{"compound": "SnGeSTe", "space_group": "R3m", "system": "(11-20) surface, 6.2 Å film", "method": "HSE06@PBE", "computed lowest direct band-gap energy E_dir [eV]": 0.894}
{"compound": "InAl2P2As", "space_group": "Imm2", "system": "(1 0 0) surface, t_film = 6.0 Å", "method": "GGA-PBEsol", "conduction band minimum below the vacuum level [eV]": 5.0}
{"compound": "SnGe", "space_group": "P63mc", "system": "(10-10) surface, 11.2 Å film, hydrogen-capped", "method": "GGA-PBEsol", "E_surf with the bulk solid and H2 molecules as reference states [J/m²]": 0.379}
{"compound": "CdZn4O5", "space_group": "Cm", "system": "neutral Zn vacancy (site 2 of 4), 30 atoms per supercell, pure elements as reference", "method": "DFT-LDA", "remark": "doubtful: it includes the strain energy of another functional's geometry", "E_f [eV]": 6.3}
{"compound": "rammelsbergite (nickel diarsenide)", "space_group": "Pnnm", "system": "(0 0 1) surface, t_film = 3.6 Å", "method": "r²SCAN", "surface formation energy [J/m²]": 1.0}
{"compound": "hexagonal lanthana", "system": "Cl-on-O substitution (4-fold site), substituted fraction x = 1/18", "method": "revPBE", "remark": "doubtful: it includes the strain energy of another functional's geometry", "energy of substitution [eV]": 4.7}
{"compound": "Ge2STe", "space_group": "Cm", "system": "(010) surface, 8.1 Å film", "method": "GGA-PBE", "surface formation energy [J/m²]": 0.2}
{"compound": "Hg2SSe", "space_group": "P3m1", "method": "PET-OMAD-S (machine-learned potential)", "formation enthalpy [eV/atom]": -0.2}
{"compound": "Al3NO3", "space_group": "R-3m", "system": "C-on-N substitution, substituted fraction x = 1/4", "method": "MACE-MPA-0+D3(BJ) (machine-learned potential)", "energy of substitution [eV]": 4.0}
{"compound": "Al3SbAs2", "space_group": "Cmc21", "method": "PET-MAD-S 1.6 (machine-learned potential)", "formation enthalpy [eV/atom]": -0.5}
{"compound": "YPO4", "system": "(100) film, about 10 Å thick, with S for the outermost O", "method": "PBE0@PBE", "conduction band minimum below the vacuum level [eV]": 1.8}
{"compound": "Cs2ScInF6", "space_group": "Fm-3m", "method": "GGA-PBE", "Voigt–Reuss–Hill shear modulus [GPa]": 10.48, "modulus of elasticity (Hill average) [GPa]": 28.25, "C11 [GPa]": 50.07, "C12 [GPa]": 21.29, "C44 [GPa]": 8.46, "Poisson's ratio (Voigt–Reuss–Hill average)": 0.347}
{"compound": "Ga2AsSb", "space_group": "P3m1", "system": "(11-20) surface, t_film = 4.2 Å", "method": "HSE", "computed lowest direct band-gap energy E_dir [eV]": 2.188, "observed": "bulk GaAs0.5Sb0.5 (alloy, F-43m): band gap 0.81 eV"}
{"compound": "BaPbH6", "space_group": "R-3m", "system": "(11-20) surface, t_film = 7.2 Å", "method": "PBE+D3(BJ)", "conduction band minimum below the vacuum level [eV]": 4.1}
{"compound": "Sc2YN3", "space_group": "P-3m1", "method": "SevenNet-0 (machine-learned potential)", "volume [A^3/atom]": 13}
{"compound": "Hf3TiAl2C2", "space_group": "P3m1", "method": "GGA-PBEsol", "mean density of states in a window of roughly ±0.4 eV centred on E_F [states/eV per atom]": 0.345}